Computed values

When B2 MgAu (space group Pm-3m) ((111) top surface, current along [10-1], single crystal with fully diffuse surfaces) is calculated with r2SCAN + a Boltzmann size-effect model (remark: not checked against measurements; its bulk resistivity comes from a calculation that missed its lab check), the line resistivity at 295 K (5 nm CD, aspect ratio 1) is 26.0 μΩ·cm, the line resistivity at 295 K (10 nm CD, aspect ratio 1) is 15.5 μΩ·cm and the line resistivity at 295 K (20 nm CD, aspect ratio 1) is 10.4 μΩ·cm.
When fcc calcium (space group #225) ((110) top surface, current along [1-10], single crystal with fully diffuse surfaces) is calculated with r2SCAN + a Boltzmann size-effect model (remark: not checked against measurements), the line resistivity at 295 K (5 nm CD, aspect ratio 1) is 30.6 μΩ·cm, the line resistivity at 295 K (10 nm CD, aspect ratio 1) is 18.4 μΩ·cm and the line resistivity at 295 K (20 nm CD, aspect ratio 1) is 12.1 μΩ·cm.
We ran r2SCAN + a Boltzmann size-effect model on Ca1 Ge2 Rh2 (space group #139) ((001) top surface, current along [100], single crystal with fully diffuse surfaces) (remark: not checked against measurements; its bulk resistivity comes from a calculation that missed its lab check) and found that its line resistivity at 295 K (5 nm CD, aspect ratio 1) is 65.1 μΩ·cm, its line resistivity at 295 K (10 nm CD, aspect ratio 1) is 40.7 μΩ·cm and its line resistivity at 295 K (20 nm CD, aspect ratio 1) is 28.3 μΩ·cm.
When TiAl3-type TaPd3 ((100) top surface, current along [010], single crystal with fully diffuse surfaces) is calculated with r2SCAN + a Boltzmann size-effect model (remark: not checked against measurements; its bulk resistivity comes from a calculation that missed its lab check), the line resistivity at 295 K (5 nm CD, aspect ratio 1) is 27.8 μΩ·cm, the line resistivity at 295 K (10 nm CD, aspect ratio 1) is 19.1 μΩ·cm and the line resistivity at 295 K (20 nm CD, aspect ratio 1) is 14.2 μΩ·cm.
We ran r2SCAN + a Boltzmann size-effect model on Ni2ZnGe (space group Fm-3m) (averaged over orientations, single crystal with fully diffuse surfaces) (remark: not checked against measurements; its bulk resistivity comes from a calculation that missed its lab check) and found that its line resistivity at 295 K (5 nm CD, aspect ratio 1) is 29.7 μΩ·cm, its line resistivity at 295 K (10 nm CD, aspect ratio 1) is 22.0 μΩ·cm, its line resistivity at 295 K (20 nm CD, aspect ratio 1) is 18.0 μΩ·cm and its line resistivity at 295 K (50 nm CD, aspect ratio 1) is 15.7 μΩ·cm.
We ran r2SCAN + a Boltzmann size-effect model on Ni2 Sc1 Si2 (space group #139) (averaged over orientations, single crystal with fully diffuse surfaces) (remark: not checked against measurements; its bulk resistivity comes from a calculation that missed its lab check) and found that its line resistivity at 295 K (5 nm CD, aspect ratio 1) is 37.4 μΩ·cm, its line resistivity at 295 K (10 nm CD, aspect ratio 1) is 27.3 μΩ·cm, its line resistivity at 295 K (20 nm CD, aspect ratio 1) is 22.2 μΩ·cm and its line resistivity at 295 K (50 nm CD, aspect ratio 1) is 19.2 μΩ·cm.
We ran r2SCAN + a Boltzmann size-effect model on NiAs-type platinum monobismuthide ((0001) top surface, current in that plane and perpendicular to [11-20], single crystal with fully diffuse surfaces) (remark: not checked against measurements; its bulk resistivity comes from a calculation that missed its lab check) and found that its line resistivity at 295 K (5 nm CD, aspect ratio 1) is 28.4 μΩ·cm, its line resistivity at 295 K (10 nm CD, aspect ratio 1) is 19.4 μΩ·cm and its line resistivity at 295 K (20 nm CD, aspect ratio 1) is 14.8 μΩ·cm.
We ran PBEsol + a Boltzmann size-effect model on SrPt3Al2 (space group P6/mmm) ((10-11) top surface, current in that plane and perpendicular to [-12-10], single crystal with fully diffuse surfaces) (remark: not checked against measurements; its bulk resistivity comes from a calculation that missed its lab check; the lattice has imaginary phonons at 295 K in one or more functionals) and found that its line resistivity at 295 K (5 nm CD, aspect ratio 1) is 80.2 μΩ·cm, its line resistivity at 295 K (10 nm CD, aspect ratio 1) is 48.9 μΩ·cm and its line resistivity at 295 K (20 nm CD, aspect ratio 1) is 33.1 μΩ·cm.
We ran r2SCAN + a Boltzmann size-effect model on δ-Ni5Ga3 ((011) top surface, current along [100], single crystal with fully diffuse surfaces, with the a axis shorter than b) (remark: not checked against measurements; its bulk resistivity comes from a calculation that missed its lab check) and found that its line resistivity at 295 K (5 nm CD, aspect ratio 1) is 36.3 μΩ·cm, its line resistivity at 295 K (10 nm CD, aspect ratio 1) is 23.8 μΩ·cm and its line resistivity at 295 K (20 nm CD, aspect ratio 1) is 17.4 μΩ·cm.
When B4 V3 (space group #71) ((100) top surface, current along [010], single crystal with fully diffuse surfaces) is calculated with r2SCAN + a Boltzmann size-effect model (remark: not checked against measurements; its bulk resistivity comes from a calculation that missed its lab check), the line resistivity at 295 K (5 nm CD, aspect ratio 1) is 32.3 μΩ·cm, the line resistivity at 295 K (10 nm CD, aspect ratio 1) is 21.7 μΩ·cm and the line resistivity at 295 K (20 nm CD, aspect ratio 1) is 16.2 μΩ·cm.
We ran r2SCAN + a Boltzmann size-effect model on Ta2AlC MAX phase (space group #194) ((10-11) top surface, current along [-12-10], single crystal with fully diffuse surfaces) (remark: not checked against measurements; its bulk resistivity comes from a calculation that missed its lab check) and found that its line resistivity at 295 K (5 nm CD, aspect ratio 1) is 22.9 μΩ·cm, its line resistivity at 295 K (10 nm CD, aspect ratio 1) is 16.5 μΩ·cm and its line resistivity at 295 K (20 nm CD, aspect ratio 1) is 13.1 μΩ·cm.
When Ca1 Cu2 Ge2 (space group #139) ((100) top surface, current in that plane and perpendicular to [010], single crystal with fully diffuse surfaces) is calculated with r2SCAN + a Boltzmann size-effect model (remark: not checked against measurements; its bulk resistivity comes from a calculation that missed its lab check), the line resistivity at 295 K (5 nm CD, aspect ratio 1) is 22.0 μΩ·cm, the line resistivity at 295 K (10 nm CD, aspect ratio 1) is 14.8 μΩ·cm and the line resistivity at 295 K (20 nm CD, aspect ratio 1) is 10.9 μΩ·cm.
When Ru2NbAl (space group Fm-3m) ((111) top surface, current in that plane and perpendicular to [10-1], single crystal with fully diffuse surfaces) is calculated with r2SCAN + a Boltzmann size-effect model (remark: not checked against measurements; its bulk resistivity comes from a calculation that missed its lab check; it has a gap in HSE06, so may be no metal), the line resistivity at 295 K (5 nm CD, aspect ratio 1) is 509 μΩ·cm, the line resistivity at 295 K (10 nm CD, aspect ratio 1) is 283 μΩ·cm and the line resistivity at 295 K (20 nm CD, aspect ratio 1) is 167 μΩ·cm.
When ZrNi2Si2 (space group I4/mmm) ((001) top surface, current along [100], single crystal with fully diffuse surfaces) is calculated with r2SCAN + a Boltzmann size-effect model (remark: not checked against measurements; its bulk resistivity comes from a calculation that missed its lab check), the line resistivity at 295 K (5 nm CD, aspect ratio 1) is 44.5 μΩ·cm, the line resistivity at 295 K (10 nm CD, aspect ratio 1) is 29.6 μΩ·cm and the line resistivity at 295 K (20 nm CD, aspect ratio 1) is 22.3 μΩ·cm.
We ran RPBE + a Boltzmann size-effect model on Al1 Au2 Ti1 (space group #225) ((111) top surface, current in that plane and perpendicular to [10-1], single crystal with fully diffuse surfaces) (remark: not checked against measurements; its bulk resistivity comes from a calculation that missed its lab check; the lattice has imaginary phonons at 295 K in one or more functionals) and found that its line resistivity at 295 K (5 nm CD, aspect ratio 1) is 76.4 μΩ·cm, its line resistivity at 295 K (10 nm CD, aspect ratio 1) is 63.3 μΩ·cm and its line resistivity at 295 K (20 nm CD, aspect ratio 1) is 57.1 μΩ·cm.
When Ag2 Ca1 Ge2 (space group #139) (averaged over orientations, single crystal with fully diffuse surfaces) is calculated with r2SCAN + a Boltzmann size-effect model (remark: not checked against measurements; its bulk resistivity comes from a calculation that missed its lab check), the line resistivity at 295 K (5 nm CD, aspect ratio 1) is 44.6 μΩ·cm, the line resistivity at 295 K (10 nm CD, aspect ratio 1) is 28.2 μΩ·cm, the line resistivity at 295 K (20 nm CD, aspect ratio 1) is 19.8 μΩ·cm and the line resistivity at 295 K (50 nm CD, aspect ratio 1) is 14.9 μΩ·cm.
We ran PBEsol + a Boltzmann size-effect model on ScGe2 (space group Cmcm) (averaged over orientations, single crystal with fully diffuse surfaces) (remark: not checked against measurements; its bulk resistivity comes from a calculation that missed its lab check) and found that its line resistivity at 295 K (5 nm CD, aspect ratio 1) is 43.5 μΩ·cm, its line resistivity at 295 K (10 nm CD, aspect ratio 1) is 30.1 μΩ·cm, its line resistivity at 295 K (20 nm CD, aspect ratio 1) is 23.3 μΩ·cm and its line resistivity at 295 K (50 nm CD, aspect ratio 1) is 19.5 μΩ·cm.
When D022 VNi3 (space group #139) ((100) top surface, current along [010], single crystal with fully diffuse surfaces) is calculated with r2SCAN + a Boltzmann size-effect model (remark: not checked against measurements; its bulk resistivity comes from a calculation that missed its lab check), the line resistivity at 295 K (5 nm CD, aspect ratio 1) is 33.6 μΩ·cm, the line resistivity at 295 K (10 nm CD, aspect ratio 1) is 24.2 μΩ·cm and the line resistivity at 295 K (20 nm CD, aspect ratio 1) is 19.0 μΩ·cm.
We ran r2SCAN + a Boltzmann size-effect model on ScCu2 (space group I4/mmm) ((111) top surface, current along [1-10], single crystal with fully diffuse surfaces) (remark: not checked against measurements; its bulk resistivity comes from a calculation that missed its lab check) and found that its line resistivity at 295 K (5 nm CD, aspect ratio 1) is 40.9 μΩ·cm, its line resistivity at 295 K (10 nm CD, aspect ratio 1) is 26.1 μΩ·cm and its line resistivity at 295 K (20 nm CD, aspect ratio 1) is 18.7 μΩ·cm.
We ran RPBE + a Boltzmann size-effect model on dihafnium silicide (Hf2Si) (space group #140) (averaged over orientations, single crystal with fully diffuse surfaces) (remark: not checked against measurements; its bulk resistivity comes from a calculation that missed its lab check) and found that its line resistivity at 295 K (5 nm CD, aspect ratio 1) is 85.2 μΩ·cm, its line resistivity at 295 K (10 nm CD, aspect ratio 1) is 58.1 μΩ·cm, its line resistivity at 295 K (20 nm CD, aspect ratio 1) is 44.2 μΩ·cm and its line resistivity at 295 K (50 nm CD, aspect ratio 1) is 36.2 μΩ·cm.
When B32 LiZn (averaged over orientations, single crystal with fully diffuse surfaces) is calculated with RPBE + a Boltzmann size-effect model (remark: not checked against measurements; its bulk resistivity comes from a calculation that missed its lab check), the line resistivity at 295 K (5 nm CD, aspect ratio 1) is 26.3 μΩ·cm, the line resistivity at 295 K (10 nm CD, aspect ratio 1) is 17.4 μΩ·cm, the line resistivity at 295 K (20 nm CD, aspect ratio 1) is 12.9 μΩ·cm and the line resistivity at 295 K (50 nm CD, aspect ratio 1) is 10.4 μΩ·cm.
When Ga1 Li2 Pt1 (space group #216) (averaged over orientations, single crystal with fully diffuse surfaces) is calculated with r2SCAN with spin–orbit coupling + a Boltzmann size-effect model (remark: not checked against measurements; its bulk resistivity comes from a calculation that missed its lab check), the line resistivity at 295 K (5 nm CD, aspect ratio 1) is 26.3 μΩ·cm, the line resistivity at 295 K (10 nm CD, aspect ratio 1) is 17.5 μΩ·cm, the line resistivity at 295 K (20 nm CD, aspect ratio 1) is 13.1 μΩ·cm and the line resistivity at 295 K (50 nm CD, aspect ratio 1) is 10.5 μΩ·cm.
We ran PBEsol + a Boltzmann size-effect model on delta-dinickel silicide (averaged over orientations, single crystal with fully diffuse surfaces) (remark: not checked against measurements; its bulk resistivity comes from a calculation that missed its lab check) and found that its line resistivity at 295 K (5 nm CD, aspect ratio 1) is 40.7 μΩ·cm, its line resistivity at 295 K (10 nm CD, aspect ratio 1) is 28.9 μΩ·cm, its line resistivity at 295 K (20 nm CD, aspect ratio 1) is 22.9 μΩ·cm and its line resistivity at 295 K (50 nm CD, aspect ratio 1) is 19.5 μΩ·cm.
We ran r2SCAN + a Boltzmann size-effect model on B1 Ni4 Y1 (space group #191) ((10-10) top surface, current in that plane and perpendicular to [-12-10], single crystal with fully diffuse surfaces) (remark: not checked against measurements; its bulk resistivity comes from a calculation that missed its lab check) and found that its line resistivity at 295 K (5 nm CD, aspect ratio 1) is 17.8 μΩ·cm, its line resistivity at 295 K (10 nm CD, aspect ratio 1) is 13.8 μΩ·cm and its line resistivity at 295 K (20 nm CD, aspect ratio 1) is 11.7 μΩ·cm.